Simulation summary

Task: estimate the PBEsol result for Hf3VIr12 [P4/mmm].
Answer: density of states within about 0.4 eV of the Fermi level 0.640 states/eV per atom

Q: What does r²SCAN give for a substitutional Li impurity at the Au site (Li_Au) in hexagonal NbAu₂ [P6/mmm] (1/18 substitution)?
A: The density of states within about 0.4 eV of the Fermi level is 0.351 states/eV per atom.

Task: estimate the r²SCAN result for a substitutional Zn impurity at the Ge site (Zn_Ge) in hexagonal Nb₂BGe [P6₃/mmc] (1/8 substitution).
Answer: density of states within about 0.4 eV of the Fermi level 0.436 states/eV per atom

Task: estimate the SG4 result for orthorhombic ordered Ta₀.₅Nb₀.₅W₇ [Cmmm].
Answer: density of states within about 0.4 eV of the Fermi level 0.412 states/eV per atom

Q: What does PBEsol give for a substitutional Al impurity at the Cd site (Al_Cd) in tetragonal Cs₂Cd₂AsBi [P4mm] (1/8 substitution)?
A: The density of states within about 0.4 eV of the Fermi level is 0.125 states/eV per atom.

Task: estimate the GAM result for the neutral N vacancy (V_N) (next to 2 Hf and 3 Zr) in monoclinic Hf₄Zr₃N₈ [C2/m] (supercell size: 30 atoms).
Answer: density of states within about 0.4 eV of the Fermi level 0.239 states/eV per atom

Q: What does PBEsol give for Y substituting for Ba in Ba2SrMgO [P4/mmm] (1 in 12)?
A: The density of states within about 0.4 eV of the Fermi level is 0.783 states/eV per atom.

Q: What does GAM give for a neutral Ga-on-Cr antisite (site 1 of 2) in Cr4AuGaC2 [P-6m2] (32-atom cell) (remark: doubtful: the cells may be in different spin or electronic states, so their differences needn't come from the stated change)?
A: The density of states within about 0.4 eV of the Fermi level is 0.852 states/eV per atom.

Q: What does r2SCAN-L give for triclinic NbWS₄ [P1]?
A: The density of states within about 0.4 eV of the Fermi level is 0.458 states/eV per atom.

Q: What does PBEsol give for a substitutional Hf impurity at the Ba site (Hf_Ba) in tetragonal BaLaTi₂O₆ [P4/mmm] (1/4 substitution)?
A: The density of states within about 0.4 eV of the Fermi level is 0.378 states/eV per atom.

Q: What does PBEsol give for a substitutional Ca impurity at the Mg site (Ca_Mg) in tetragonal BaMgCuAs₂ [I-4m2] (1/5 substitution)?
A: The density of states within about 0.4 eV of the Fermi level is 0.430 states/eV per atom.

Q: What does r²SCAN give for the neutral La vacancy (V_La) in orthorhombic La₂Pd₂Cu [Immm] (supercell size: 40 atoms)?
A: The density of states within about 0.4 eV of the Fermi level is 0.698 states/eV per atom.

Q: What does HSE06+D3(BJ) give for trigonal TaW₃S₅Se₃ [P3m1]?
A: The density of states within about 0.4 eV of the Fermi level is 0.153 states/eV per atom.

Q: What does PBEsol give for a substitutional Co impurity at the Pd site (Co_Pd) in orthorhombic MnFe₅Pd₂ [Cmmm] (1/8 substitution)?
A: The density of states within about 0.4 eV of the Fermi level is 0.943 states/eV per atom, the spin polarisation near the Fermi level is -28.25 %, the net spin moment of the cell is 71.16 μB and the largest spin moment on one atom is 3.332 μB.

Q: What does LDA give for In substituting for Pd in Ca2PdNi3As4 [P-4m2] (1 in 4)?
A: The density of states within about 0.4 eV of the Fermi level is 0.471 states/eV per atom.

Q: What does PBEsol give for monoclinic Ni₃AuSn₆ [C2/m]?
A: The density of states within about 0.4 eV of the Fermi level is 0.379 states/eV per atom.

Q: What does HSE06 give for W substituting for Mo (site 2 of 3) in TiMo3Ga2C2 [P3m1] (1 in 12)?
A: The density of states within about 0.4 eV of the Fermi level is 0.343 states/eV per atom.

Task: estimate the r²SCAN result for a substitutional Zr impurity at the Ta site (Zr_Ta) (site 2 of 4) in trigonal Ta₄WTiC₆ [P3m1] (1/16 substitution).
Answer: density of states within about 0.4 eV of the Fermi level 0.300 states/eV per atom

Task: estimate the r²SCAN result for a substitutional Ga impurity at the Al site (Ga_Al) in orthorhombic Mn₄AlGe [Pmc2₁] (1/4 substitution) (remark: doubtful: the cells may differ in a second way, such as a distortion that only some of them made, so their differences needn't come from the stated change).
Answer: density of states within about 0.4 eV of the Fermi level 0.572 states/eV per atom, spin polarisation near the Fermi level -33.98 %, net spin moment of the cell 53.85 μB and largest spin moment on one atom 3.596 μB

Q: What does SCAN+rVV10 give for substitutional Re (Re_Ag) in Ag (1/27 substitution) (remark: doubtful)?
A: The density of states within about 0.4 eV of the Fermi level is 0.323 states/eV per atom, the net spin moment of the cell is 2.351 μB and the largest spin moment on one atom is 1.946 μB.

Q: What does SOGGA give for tetragonal Co₃PtNi₂ [I4₁/amd]?
A: The density of states within about 0.4 eV of the Fermi level is 1.177 states/eV per atom, the spin polarisation near the Fermi level is -61.94 % and the largest spin moment on one atom is 1.731 μB.

Task: estimate the rev-vdW-DF2 result for a neutral B interstitial in V6IrAu [Pm-3] (32-atom cell).
Answer: density of states within about 0.4 eV of the Fermi level 1.048 states/eV per atom

Q: What does r2SCAN+SOC give for Sn substituting for Si in Ti8Si2C3N3 [P-3m1] (16.7% Sn)?
A: The density of states within about 0.4 eV of the Fermi level is 0.323 states/eV per atom.

Q: What does r²SCAN give for triclinic CdBiSb [P1]?
A: The density of states within about 0.4 eV of the Fermi level is 0.369 states/eV per atom.